| Compound | Space group | Functional | Remark | Net magnetic moment [μB/atom] |
|---|---|---|---|---|
| CaBrO2(ClO2) | C2 | r²SCAN | - | 0.00 |
| Ag₃Cs₃Sb₂ | R-3m | GGA-PBEsol | - | 0.00 |
| ISSm | R-3m | r²SCAN+rVV10 | 4f moments left out | 0.00 |
| Cs₂O₁₂TiW₃ | Cm | HSE06 | - | 0.00 |
| F₂HKZn | P4/mmm | HSE06+D3 | - | 0.00 |
| gallium oxide chloride | Pca2₁ | r²SCAN+D4 | - | 0.00 |
| α-YSF | P4/nmm | r²SCAN | - | 0.00 |
| gamma′-gallium monoselenide | - | HSE06 | - | 0.00 |
| KLiPb₂Te₃ | R3m | r²SCAN | - | 0.00 |
| CoCu₅Li₆O₁₂ | C2/m | r²SCAN | the magnetic order is undecided | 0.04 |
| LiNa₂Nb₃O₉ | P3c1 | r²SCAN | - | 0.00 |
| CdO₁₂V₄Zn | P-1 | r²SCAN | - | 0.00 |
| Ge₂NbZr₂ | P4/mbm | r²SCAN | - | 0.00 |
| Y3AsS2 | R-3m | r²SCAN | - | 0.00 |
| Tl3NbO4 | P63 | r²SCAN | - | 0.00 |
| FeRbS₂ | Immm | r²SCAN+rVV10 | - | 0.00 |